Simulation summary

crystal	space group	method	formation energy per atom [eV per atom]
Cr3O5	C2/c	GGA-PBE	-1.94
tetragonal SrCdSbH	P4/nmm, no. 129	r²SCAN	-0.66
tetragonal FeGaReO6	P-42_1m, no. 113	r²SCAN+rVV10	-1.82
trigonal WBPS2	P-3m1, no. 164	r²SCAN+rVV10	-0.56